Computed values

When WNbSi₄ (P4/mmm) is calculated with DFT (PBEsol) (remark: without LO-TO splitting), the top zone-centre optical mode is 408 cm^-1.